Computed values

r²SCAN run on Ni₂Si (space group Pnma), vacancy-mediated migration of tin, substitutional on the Ni site, paired with a Ni vacancy, b < a < c setting finished: net atomic charge of Sn from Bader analysis, lowest-energy state = 0.58 e, m_Sn, lowest-energy state = 0 μ_B, defect-induced volume change upon relaxation, lowest-energy state = 7.2 Å^3, nearest tin-nickel separation in the lowest-energy state = 2.55 Å, nearest tin-silicon separation in the lowest-energy state = 2.63 Å